Computed values

Within DFT (r2SCAN), a Ga atom (bonded to 5 O; to 4 O without the defect; 2.66 Å from the defect) at interstitial H (charge -1; as a hydroxyl; nearest metals Zn at 2.5 Å, Zn at 2.6 Å, Ga at 2.7 Å, Zn at 2.8 Å and Ga at 3.2 Å) in a-InGaZnO4 obtained at a quenching rate of 3 K ps⁻¹ (remark: such values missed their lab check; a learned potential made the glass; metals trap two of the electrons, and in HSE06 such forms are almost never as stable as charge +1; includes a lasting rearrangement of the glass) is found to have a ⁷¹Ga quadrupole coupling constant (C_Q) of -6.0 MHz and a η (EFG) of 0.23.